{"formula": "orthorhombic C2N2S3", "sg": "Pnma", "case": "at a pressure of 4 GPa", "xc": "evGW0@r²SCAN", "calculated smallest direct gap [eV]": 4.855}
{"formula": "monoclinic SnZrCu4S6", "sg": "Cm", "xc": "GW (G0W0@r²SCAN)", "calculated smallest direct gap [eV]": 0.481}
{"formula": "orthorhombic In2Sc3YN6", "sg": "Amm2", "case": "-3.6% isotropic strain within the (001) plane", "xc": "HSE06", "calculated smallest direct gap [eV]": 2.065}
{"formula": "CaC2", "sg": "I4/mmm", "case": "+1.5% biaxial strain in the (001) plane", "xc": "AM05", "calculated smallest direct gap [eV]": 2.292}
{"formula": "triclinic Ag2SrGeS2Se2", "sg": "P1", "xc": "HSE06", "calculated smallest direct gap [eV]": 1.161}
{"formula": "monoclinic SeO2", "sg": "P21", "xc": "HSE06+D3(BJ)", "calculated smallest direct gap [eV]": 4.449}
{"formula": "antifluorite Mg2Ge", "case": "+2% equibiaxial strain in (111), other strain components zero", "xc": "r2SCAN", "calculated smallest direct gap [eV]": 1.368, "experiment": "unstrained Mg2Ge (Fm-3m): smallest direct gap 1.64 eV"}
{"formula": "triclinic C10H8Br2I2N2Pd", "sg": "P-1", "xc": "HSE06", "calculated smallest direct gap [eV]": 2.924}
{"formula": "ZnS", "sg": "Cmcm", "xc": "r2SCAN", "calculated smallest direct gap [eV]": 2.685, "experiment": "ZnS (β, F-43m): band gap 3.54 eV (300 K)"}
{"formula": "ZnN4H8Cl2", "sg": "C2/m", "xc": "DD-r²SCANH", "calculated smallest direct gap [eV]": 8.281, "median energy of the optical transitions [eV]": 13.91}
{"formula": "monoclinic C3H6O", "sg": "P21/c", "case": "at a pressure of 1.5 GPa", "xc": "r²SCAN+rVV10", "calculated smallest direct gap [eV]": 3.896}
{"formula": "monoclinic SnRhS", "sg": "P21/c", "xc": "PBEsol", "calculated smallest direct gap [eV]": 0.500}
{"formula": "87R-SiC", "sg": "R3m", "case": "+2.4% equibiaxial strain in (0001), other strain components zero", "xc": "r2SCAN", "calculated smallest direct gap [eV]": 3.470, "experiment": "unstrained SiC (3C, F-43m): smallest direct gap 6.0 eV (298 K)"}
{"formula": "orthorhombic Bi2PbCa4O2", "sg": "Pmm2", "xc": "AM05", "calculated smallest direct gap [eV]": 0.877}
{"formula": "rhombohedral B5AlN4P2", "sg": "R3", "case": "+0.5% isotropic strain within the (0001) plane", "xc": "PBE0", "calculated smallest direct gap [eV]": 4.252}
{"formula": "cubic VS2", "sg": "Pa-3", "case": "tetrahedral magnetic structure", "xc": "PBEsol", "calculated smallest direct gap [eV]": 0.427}